compound  symmetry  functional  result
monoclinic Ag2P7  C2/m, monoclinic  HSE06  computed energy band gap 1.59 eV
monoclinic KGeBrF2  P21/m, monoclinic  r2SCAN+rVV10  V_zz at the K nucleus 1.02 ×10²¹ V/m²; asymmetry parameter η of the K EFG tensor 0.57; K NQCC (absolute value) 1.49 MHz; position of the highest-frequency peak in the potassium NQR spectrum 0.783 MHz; V_zz at the Ge nucleus -17.4 ×10²¹ V/m²; asymmetry parameter η of the Ge EFG tensor 0.32
rhombohedral Ga3Ni4Ta  R-3m, rhombohedral  r2SCAN  intraband plasma frequency 4.05 eV; root-mean-square Fermi velocity 3.82 ×10⁵ m/s; product of resistivity and mean free path 12.3 ×10⁻¹⁶ Ω m²; minimum plasma frequency 4.02 eV; maximum plasma frequency 4.10 eV; ρλ product along the best axis 11.2 ×10⁻¹⁶ Ω m²
monoclinic CuAl2P4O14  P21/c, monoclinic  r2SCAN+U  net spin moment 0.00 μB per atom
Zr8Co3Zn  C222  r2SCAN  nearest-neighbour bond length d(Zr–Co) 2.64 angstrom; nearest-neighbour bond length d(Co–Zn) 2.71 angstrom; nearest-neighbour bond length d(Zr–Zn) 2.79 angstrom
tetragonal FeMnTiHf  P4mm, tetragonal  r2SCAN  average Bader volume per Hf atom 15.5 Å3; average Bader volume per Ti atom 11.1 Å3; average Bader volume per Mn atom 18.3 Å3; average Bader volume per Fe atom 17.6 Å3
rhombohedral MgNa4F6  R-3c, rhombohedral  r2SCAN  average Bader volume per Na atom 8.3 Å3; average Bader volume per Mg atom 4.2 Å3; average Bader volume per F atom 15.8 Å3
Ag2ScAlO4  P-3m1  r2SCAN  dE_g/dP 11.5 meV/GPa; computed band gap volume deformation potential -1.68 eV; computed rate of change of the minimum vertical gap with the natural logarithm of volume -3.80 eV; modulus of hydrostatic compression 146 GPa